elementary step CH3* + O* → CH2* + OH* on Ir(211); rev-vdW-DF2 (remark: this method missed its lab check); E_act vs. separately adsorbed reactants: 1.49 eV
reaction Mo((CH3)3CN)2(N(CH3)2)2* + O* → Mo(CH3C(CH2)(CH3)N)((CH3)3CN)(N(CH3)2)2* + OH* on Mo(111); optB88-vdW//rev-vdW-DF2 (remark: the same calculation in rev-vdW-DF2 missed its lab check); E_act vs. separately adsorbed reactants: 0.87 eV
the reaction CH3C(O)NCH2* + O* → CH3C(O)NCH* + OH* on Ru(0001); r2SCAN+rVV10//rev-vdW-DF2 (remark: the same calculation in rev-vdW-DF2 missed its lab check); E_act vs. separately adsorbed reactants: 1.71 eV
elementary step CH3C(C)CH2* + O* → CH3C(C)CH* + OH* on W(110); optB88-vdW//rev-vdW-DF2 (remark: the same calculation in rev-vdW-DF2 missed its lab check); E_act vs. separately adsorbed reactants: 1.28 eV
surface reaction AlI3* + ScI3* ⟶ AlI4* + ScI2* on the Al/Sc-terminated Al3Sc(111) slab; optB88-vdW//rev-vdW-DF2 (remark: the same calculation in rev-vdW-DF2 missed its lab check; the barrier may be too low, as DFT didn't follow the whole path; only an estimate, as no saddle converged; the top lies below the separated reactants or products); E_act vs. separately adsorbed reactants: 1.04 eV
elementary step CH3NC(CH3)NCH2O* + O* → CH3NC(CH3)NCHO* + OH* on Cu(111); r2SCAN+rVV10//rev-vdW-DF2 (remark: the same calculation in rev-vdW-DF2 missed its lab check); E_act vs. separately adsorbed reactants: 0.97 eV
reaction Rh(EtCp)(chd)* + O* → Rh(chd)* + cyclo[C(CH2CH3)(O)CHCHCHCH]* on Rh(111), chd: 1,3-cyclohexadiene; rev-vdW-DF2 (remark: this method missed its lab check; the path may rise further; a lower path, on which other bonds change too, may exist; only an estimate, as no saddle converged); E_act vs. separately adsorbed reactants: 0.78 eV
surface reaction TiCpCl3(ads) + Al(CH3)2Cl(ads) → TiCpCl2(ads) + Al(CH3)2Cl2(ads) on Al-terminated Al3Ti(110); rev-vdW-DF2 (remark: this method missed its lab check; an adsorbate has partly split; only an estimate, as no saddle converged; the top lies below the separated reactants or products); E_act vs. separately adsorbed reactants: -0.09 eV
step MoOCl4* + Si* → MoOCl3* + SiCl* on the Si-terminated (112) facet of the tetragonal phase of MoSi2; r2SCAN+rVV10//rev-vdW-DF2 (remark: the same calculation in rev-vdW-DF2 missed its lab check; the surface itself rearranges); E_act vs. separately adsorbed reactants: 0.71 eV
surface reaction Ir(CO)3* + AlH3Cl* ⟶ IrH(CO)3* + AlH2Cl* on the Al/Ir-terminated IrAl(110) slab; optB88-vdW//rev-vdW-DF2 (remark: the same calculation in rev-vdW-DF2 missed its lab check; a bond is so stretched that an adsorbate may be little more than its pieces); E_act vs. separately adsorbed reactants: 0.83 eV